reaction Mo(PhEt)2* → Mo(PhEt)* + PhEt* on Mo(321) precovered with 5.4 CO per nm², 1.67 nm² cell, PhEt: ethylbenzene by harmonic transition-state theory on r²SCAN+rVV10//rev-vdW-DF2 (remark: the same calculation in rev-vdW-DF2 missed its lab check on clean surfaces' barriers; may be too fast, as any rise to the separated fragments isn't counted) → log10 of the reaction probability per collision from the gas (300 °C, if the layer doesn't block it) 0.0
conversion of one adsorbed H<sub>2</sub>O<sub>2</sub> to 2 adsorbed OH species on the rhodium (111) surface precovered by CO at an areal density of 9.9 per nm², slab cell with a surface area of 1.01 nm² by harmonic transition-state theory on RPBE//rev-vdW-DF2 (remark: any barrier to entering the layer is left out) → log10 of the reaction probability per collision from the gas (300 °C, if the layer doesn't block it) -10.5
reaction AlH3(N(CH3)3)* → AlH2(N(CH3)3)* + H* on Al-terminated RuAl(100) precovered with 5.6 Cl per nm², slab cell with a surface area of 1.07 nm² by harmonic transition-state theory on r²SCAN+rVV10//rev-vdW-DF2 (remark: the same calculation in rev-vdW-DF2 missed its lab check on clean surfaces' barriers; the search may have missed a lower arrangement of the layer; any barrier to entering the layer is left out; may be too fast, as any rise to the separated fragments isn't counted) → log10 of the reaction probability per collision from the gas (300 °C, if the layer doesn't block it) 0.0
reaction Ru(CH2CHCHCH2)(PhEt)* → Ru(cyclo[C(CHCH3)CHCHCHCHCH])(CH2CHCHCH2)* + H* on Ru(0001) precovered with 5.0 O per nm², 1.59 nm² cell, PhEt: ethylbenzene by harmonic transition-state theory on RPBE//rev-vdW-DF2 (remark: may be too fast, as any rise to the separated fragments isn't counted) → log10 of the reaction probability per collision from the gas (300 °C, if the layer doesn't block it) -13.2
reaction Rh(CH2CHCH2)(CO)2* → Rh(CH2CCH2)(CO)2* + H* on Si-terminated MnP-type RhSi(011) (axes b < a < c) precovered with 3.8 CH2CHCH2 per nm², slab cell with a surface area of 1.58 nm² by harmonic transition-state theory on RPBE//rev-vdW-DF2 (remark: the layer has a lower arrangement that the search missed; the surface itself rearranges; the barrier may be too low, as DFT didn't follow the whole path; any barrier to entering the layer is left out; may be too fast, as any rise to the separated fragments isn't counted) → log10 of the reaction probability per collision from the gas (300 °C, if the layer doesn't block it) -28.5
Si<sub>3</sub>H<sub>8</sub>* → SiH<sub>3</sub>SiH<sub>2</sub>* + SiH<sub>3</sub>* on the (100) face of CoSi, Co/Si-terminated, with 3.4 CH<sub>2</sub>CHCH<sub>2</sub> nm⁻² preadsorbed, slab cell with a surface area of 1.17 nm² by harmonic transition-state theory on RPBE//rev-vdW-DF2 (remark: the barrier may be far too high, as the path may not begin at the reactant's lowest pose; the layer rearranges into a higher form than its reference, and a lower one may exist; a lower path, on which other bonds change too, may exist) → log10 of the reaction probability per collision from the gas (300 °C, if the layer doesn't block it) -31.9
reaction Ir(EtCp)(cod)* → Ir(cyclo[CCH2CH2CHCHCH2CH2CH])(EtCp)* + H* on Ir(111) precovered with 5.6 CO per nm², 1.61 nm² cell, cod: 1,5-cyclooctadiene by harmonic transition-state theory on optB88-vdW//rev-vdW-DF2 (remark: the same calculation in rev-vdW-DF2 missed its lab check on clean surfaces' barriers; the barrier may be too high, as the path starts above the reactants' lowest state; any barrier to entering the layer is left out; may be too fast, as any rise to the separated fragments isn't counted) → log10 of the reaction probability per collision from the gas (300 °C, if the layer doesn't block it) -0.6
the reaction Ti(CH3)Cl3* → TiCl3* + CH3* on Si-terminated C54-TiSi2(111) precovered with 17.6 Ti per nm², 1.36 nm² cell by harmonic transition-state theory on optB88-vdW//rev-vdW-DF2 (remark: the same calculation in rev-vdW-DF2 missed its lab check on clean surfaces' barriers; may be too fast, as any rise to the separated fragments isn't counted) → log10 of the reaction probability per collision from the gas (300 °C) 0.0